## Ba4PoI4 in C2/m, S substituting for I (5-fold site), 1 in 12
hybrid DFT (HSE06) results
density of states within about 0.4 eV of the Fermi level: 0.404 states/eV per atom

## Hf₂AlB₆ (hafnium aluminum boride), (101̄0) surface slab, ~9 Å slab cut parallel to {11-20} of the hexagonal parent structure, with Ti occupying the outermost Hf sites
DFT (PBEsol) results
mean distance to the nearest neighbour: 1.939 Å
height between the outermost atoms: 7.521 Å
distance from a replaced site to the nearest atom of the rest of the film: 2.379 Å

## Au-Ag-Al compound Au₂AgAl in P4/mmm
PET-OMat-S (machine-learned potential) results
remark: without LO-TO splitting
highest zone-center phonon frequency: 231 cm-1

## CdHg₄Te₅ (cadmium mercury telluride) in Imm2, (100)-oriented surface, thickness t = 9.2 Å
hybrid DFT (HSE06) results
remark: doubtful: the cells may differ in a second way, such as a distortion that only some of them made, so their differences needn't come from the stated change
calculated smallest direct gap: 1.430 eV
experiment: bulk Hg0.8Cd0.2Te (alloy, F-43m): band gap 0.16 eV (298 K, optical absorption)

## Yb₆O₆SeS₂ in P3̄1m
hybrid DFT (HSE06) results
density: 9.102 g/cm³
mean distance to the nearest neighbour: 2.325 Å
lattice constant a: 6.418 Å
lattice constant c: 6.532 Å
mean distance from Se to its 6 nearest neighbours: 2.859 Å
mean distance from S to its 6 nearest neighbours: 2.840 Å

## half-Heusler IrNbGe, neutral germanium vacancy (V_Ge), vs. pure elements, 48 atoms/cell
rev-vdW-DF2 results
remark: doubtful: it includes the strain energy of another functional's geometry
formation energy: 4.78 eV

## LaPt4CuGa2 in R-3m, (11-20) surface, 6.4 Å film
BEEF-vdW results
density of states within about 0.2 eV of the Fermi level: 0.559 states/eV per atom

## Ca₂ScAgTe₄ (calcium scandium silver telluride) in P2/m
DFT (r2SCAN) results
elastic Debye temperature: 228.0 K